* Pr9Sb5O5 in P4/n: r²SCAN+rVV10 interband ε2 (0.5 eV) 6.6, interband ε2 (0.75 eV) 2.3, interband ε2 (1 eV) 2.1, interband ε2 (1.25 eV) 2.1, interband ε2 (1.5 eV) 2.7, interband ε2 (2 eV) 6.5
* Ce6Mg23Si in Fm-3m: DFT (r2SCAN) interband ε2 (0.5 eV) 91, interband ε2 (0.75 eV) 79, interband ε2 (1 eV) 49, interband ε2 (1.25 eV) 36, interband ε2 (1.5 eV) 29, interband ε2 (2 eV) 17
* Y3Nb2Al9 in Immm: DFT (r2SCAN) interband ε2 (3 eV) 14, interband ε2 (5 eV) 9.8
* ordered Hf₀.₅Zr₁.₅GeC in P3m1, #156: DFT (r2SCAN) interband ε2 (0.5 eV) 37, interband ε2 (0.75 eV) 22, interband ε2 (1 eV) 19, interband ε2 (1.25 eV) 18, interband ε2 (1.5 eV) 19, interband ε2 (2 eV) 20
* La₆As₂PS₃ in C2/m, #12: r²SCAN+rVV10 interband ε2 (3 eV) 5.4, interband ε2 (5 eV) 6.9
* La2Ga3Al5 in P-4m2: DFT (r2SCAN) interband ε2 (3 eV) 21, interband ε2 (5 eV) 7.2
* AuSb2As2 in C2/m: r²SCAN+rVV10 interband ε2 (0.5 eV) 111, interband ε2 (0.75 eV) 77, interband ε2 (1 eV) 53, interband ε2 (1.25 eV) 40, interband ε2 (1.5 eV) 40, interband ε2 (2 eV) 31
* La4310 (La₄Ni₃O₁₀) in Cmce, #64: r²SCAN+U interband ε2 (3 eV) 1.1, interband ε2 (5 eV) 1.4
* MoMn₂GeN in P4/mmm, #123: DFT (r2SCAN) interband ε2 (0.5 eV) 62, interband ε2 (0.75 eV) 38, interband ε2 (1 eV) 36, interband ε2 (1.25 eV) 29, interband ε2 (1.5 eV) 27, interband ε2 (2 eV) 20
* Pd4Al3 in R-3: DFT (r2SCAN) interband ε2 (0.5 eV) 90, interband ε2 (0.75 eV) 28, interband ε2 (1 eV) 14, interband ε2 (1.25 eV) 8.7, interband ε2 (1.5 eV) 6.9, interband ε2 (2 eV) 6.3
* Ca3Pt8Cu in R3m: DFT (r2SCAN) interband ε2 (3 eV) 12, interband ε2 (5 eV) 6.0
* La2PtCuSi4 in Amm2: DFT (r2SCAN) interband ε2 (0.5 eV) 73, interband ε2 (0.75 eV) 44, interband ε2 (1 eV) 34, interband ε2 (1.25 eV) 29, interband ε2 (1.5 eV) 25, interband ε2 (2 eV) 17
* Sc₆NiPd₅ in Immm, #71: DFT (r2SCAN) interband ε2 (0.5 eV) 7.7, interband ε2 (0.75 eV) 9.6, interband ε2 (1 eV) 16, interband ε2 (1.25 eV) 9.1, interband ε2 (1.5 eV) 5.9, interband ε2 (2 eV) 6.3
* CaScSe₂ in P4/nmm, #129: DFT (r2SCAN) interband ε2 (3 eV) 0.87, interband ε2 (5 eV) 7.7
* Sc₄PS₃ in I4/mmm, #139: DFT (r2SCAN) interband ε2 (0.5 eV) 66, interband ε2 (0.75 eV) 14, interband ε2 (1 eV) 4.8, interband ε2 (1.25 eV) 2.5, interband ε2 (1.5 eV) 1.9, interband ε2 (2 eV) 1.7
* Y₃Te₄ in Pbam, #55: r²SCAN+rVV10 interband ε2 (3 eV) 8.8, interband ε2 (5 eV) 7.3
* Ag₅Au₆Bi in Immm, #71: DFT (r2SCAN) interband ε2 (0.5 eV) 125, interband ε2 (0.75 eV) 91, interband ε2 (1 eV) 55, interband ε2 (1.25 eV) 34, interband ε2 (1.5 eV) 22, interband ε2 (2 eV) 12
* La₂MgCSb in P4/mmm, #123: DFT (r2SCAN) interband ε2 (0.5 eV) 8.5, interband ε2 (0.75 eV) 7.6, interband ε2 (1 eV) 11, interband ε2 (1.25 eV) 13, interband ε2 (1.5 eV) 11, interband ε2 (2 eV) 7.8
* NaSn₅ in P4̄2₁m, #113: DFT (r2SCAN) interband ε2 (0.5 eV) 12, interband ε2 (0.75 eV) 18, interband ε2 (1 eV) 27, interband ε2 (1.25 eV) 20, interband ε2 (1.5 eV) 18, interband ε2 (2 eV) 22
* Zr₄AsP₂ in Cmcm, #63: DFT (r2SCAN) interband ε2 (0.5 eV) 68, interband ε2 (0.75 eV) 53, interband ε2 (1 eV) 40, interband ε2 (1.25 eV) 28, interband ε2 (1.5 eV) 21, interband ε2 (2 eV) 17
* CrMn2Ru in P4/mmm: DFT (r2SCAN) interband ε2 (0.5 eV) 41, interband ε2 (0.75 eV) 41, interband ε2 (1 eV) 29, interband ε2 (1.25 eV) 28, interband ε2 (1.5 eV) 24, interband ε2 (2 eV) 18
* Ni₂RuIr in I4̄m2, #119: DFT (r2SCAN) interband ε2 (3 eV) 19, interband ε2 (5 eV) 5.6
* La6Sb3AsP2 in C2/m: r²SCAN+rVV10 interband ε2 (3 eV) 10, interband ε2 (5 eV) 7.8
* LaPdGe3 in I4mm: DFT (r2SCAN) interband ε2 (3 eV) 18, interband ε2 (5 eV) 6.6